Computed values

Ru5Rh(10-10) surface (space group R32), d_slab = 6.7 Å
functional: vdW-DF-C09
remark: doubtful: it includes the strain energy of another functional's geometry
surface energy: 3.99 J/m2

BaIr2(001) surface (space group P4_332), d_slab = 10.0 Å
functional: DFT (r2SCAN)
surface energy: 1.38 J/m2

BeP2 (space group P41212), (001) surface, 12.7 Å film
functional: PET-OMat-S (machine-learned potential)
surface energy: 0.73 J/m2

LiScIrSb(110) surface (space group F-43m), d_slab = 11.3 Å
functional: PET-OMAD-S (machine-learned potential)
surface energy: 1.08 J/m2

TiMoN(100) surface (space group P4/nmm), d_slab = 4.6 Å
functional: DFT-PBEsol
surface energy: 2.99 J/m2

Cs2RbScF6(110) surface (space group Fm-3m), d_slab = 9.9 Å
functional: SevenNet-0 (machine-learned potential)
surface energy: 0.29 J/m2

Sr2Ag2Ge (space group C2/c), (100) surface, 9.8 Å film
functional: hybrid DFT (HSE06)
remark: doubtful: it includes the strain energy of another functional's geometry
surface energy: 0.67 J/m2

La3ZnAl3Si2(10-10) surface (space group P-62m), d_slab = 6.2 Å
functional: DFT (r2SCAN)
surface energy: 1.01 J/m2

CsPbAs(010) surface (space group R3m), d_slab = 19.6 Å
functional: DFT (LDA)
remark: doubtful: it includes the strain energy of another functional's geometry
surface energy: 0.42 J/m2

V4Rh5(110) surface (space group I4/mmm), d_slab = 11.3 Å
functional: DFT-PBEsol
surface energy: 3.13 J/m2

NbPdSi(10-10) surface (space group P-62m), d_slab = 14.8 Å
functional: r2SCAN+rVV10
surface energy: 2.39 J/m2

Ti3MoAl2(10-10) surface (space group P-3m1), d_slab = 15.4 Å
functional: r2SCAN+rVV10+SOC
remark: doubtful: it includes the strain energy of another functional's geometry
surface energy: 2.64 J/m2

RuCuAl3(110) surface (space group I4mm), d_slab = 6.6 Å
functional: DFT (LDA)
remark: doubtful: it includes the strain energy of another functional's geometry
surface energy: 1.69 J/m2

NbW2Mo3(010) surface (space group Cmmm), d_slab = 9.5 Å
functional: HSE12s+SOC
remark: doubtful: it includes the strain energy of another functional's geometry
surface energy: 4.41 J/m2

Mg3Zn2Sn(110) surface (space group P4/mmm), d_slab = 11.7 Å
functional: DFT (LDA)
remark: doubtful: it includes the strain energy of another functional's geometry
surface energy: 0.79 J/m2

Mn6FeCo5(001) surface (space group Immm), d_slab = 17.8 Å
functional: PET-OMat-S (machine-learned potential)
surface energy: 2.38 J/m2

Mg3La4Ge(110) surface (space group P4/mmm), d_slab = 13.9 Å
functional: PET-MAD-S 1.6 (machine-learned potential)
surface energy: 0.85 J/m2

Cd2SnO4(010) surface (space group Pbam), d_slab = 9.9 Å
functional: MACE-MPA-0+D3(BJ) (machine-learned potential)
surface energy: 1.18 J/m2

V4WIr5(110) surface (space group P4/mmm), d_slab = 3.9 Å
functional: HISS
remark: doubtful: it includes the strain energy of another functional's geometry
surface energy: 3.35 J/m2

Ti2NbIn (space group P4/mmm), (110) surface, 4.7 Å film
functional: r2SCAN+SOC
surface energy: 1.82 J/m2

Sc2GeTe(11-20) surface (space group R3m), d_slab = 7.9 Å
functional: PET-OMAD-S (machine-learned potential)
surface energy: 1.16 J/m2

LaYGa2(110) surface (space group P4/mmm), d_slab = 10.2 Å
functional: DFT (r2SCAN)
surface energy: 1.01 J/m2

BaCu2Al(010) surface (space group Pmmn), d_slab = 10.4 Å
functional: TM
remark: doubtful: it includes the strain energy of another functional's geometry
surface energy: 1.11 J/m2

La4CoCl5(100) surface (space group C2/m), d_slab = 16.0 Å
functional: DFT (r2SCAN)
surface energy: 0.10 J/m2

ZrIr2Zn(110) surface (space group Fm-3m), d_slab = 6.6 Å
functional: r2SCAN+SOC
surface energy: 2.13 J/m2

Ti2CrCo (space group Fm-3m), (110) surface, 6.3 Å film
functional: vdW-DF-C09
remark: doubtful: it includes the strain energy of another functional's geometry
surface energy: 2.87 J/m2

Rh4Cu(110) surface (space group I4/m), d_slab = 12.6 Å
functional: HISS
remark: doubtful: it includes the strain energy of another functional's geometry
surface energy: 2.56 J/m2

Sc3Rh(110) surface (space group Pnma), d_slab = 7.8 Å
functional: PET-OMat-S (machine-learned potential)
surface energy: 1.13 J/m2

Mg8Au3Sn2(010) surface (space group Cmmm), d_slab = 6.8 Å
functional: optB88-vdW
remark: doubtful: it includes the strain energy of another functional's geometry
surface energy: 0.72 J/m2

Ir3InAl2 (space group P4/mmm), (110) surface, 6.3 Å film
functional: PET-MAD-S 1.6 (machine-learned potential)
surface energy: 1.98 J/m2

Ir4CuAl5(101) surface (space group P4/mmm), d_slab = 8.8 Å
functional: DFT (r2SCAN)
surface energy: 2.85 J/m2

GeO2(001) surface (space group C2/m), d_slab = 15.1 Å
functional: hybrid DFT (HSE06)
surface energy: 0.58 J/m2